YMn2B6 (Immm) by r²SCAN => electronic density of states near the Fermi level (within about 0.2 eV) 0.333 states/eV per atom, spin polarization P close to the Fermi level -14.91 %, largest atomic spin magnetic moment 1.909 μ_B
Y-Co-Ag compound Y5CoAg4 (P4/mmm) by GGA-PBEsol => electronic density of states near the Fermi level (within about 0.2 eV) 0.777 states/eV per atom, spin polarization P close to the Fermi level -1.37 %, largest atomic spin magnetic moment 0.910 μ_B